Calculated properties

r²SCAN gives coesite (silicon dioxide) in C2/c, monoclinic (under biaxial strain of -1.2% in the (100) plane) an E(ε) − E(0) of 2.327 meV/atom and an average in-plane stress (tensile positive) of -2.744 GPa.

PET-OMat-S+D3(BJ) (machine-learned potential) gives lead(IV) fluoride (PbF₄) in I4/mmm, tetragonal (under biaxial strain of +1.5% in the (001) plane) an E(ε) − E(0) of 4.268 meV/atom and an average in-plane stress (tensile positive) of 2.864 GPa.

MACE-MPA-0 (machine-learned potential) predicts that Bi₂ScNaO₆ in R3, rhombohedral (under biaxial strain of +1.5% in the (0001) plane) has an E(ε) − E(0) of 3.989 meV/atom and an average in-plane stress (tensile positive) of 2.891 GPa.

r²SCAN gives Zn₂CdMg₂S₅ in I-4m2, tetragonal ((001) in-plane biaxial strain of +3%, no out-of-plane cell relaxation) an E(ε) − E(0) of 16.42 meV/atom and an average in-plane stress (tensile positive) of 3.764 GPa.